First-principles data

With r2SCAN, we obtain for an O atom (bonded to 1 In and 2 Ga; to 2 In and 2 Ga without the defect; 3.36 Å from the defect) at an O vacancy (charge +2; the missing O was bonded to 2 In and 2 Ga; nearest metals Ga at 2.2 Å, In at 2.4 Å, In at 2.5 Å, Ga at 3.0 Å and Ga at 3.3 Å) in amorphous In-Ga-Zn oxide (In:Ga:Zn = 2:3:1) (remark: not checked against measurements; a learned potential made the glass; without the cell's charged background, about 0.2 eV higher per unit of positive charge; with the core hole its sign may differ) an O 1s binding energy shift without final-state effects, relative to the O average in the defect-free film of 0.81 eV and an initial-state contribution to the O 1s binding energy shift, referenced to the same atom with no defect present of 0.04 eV.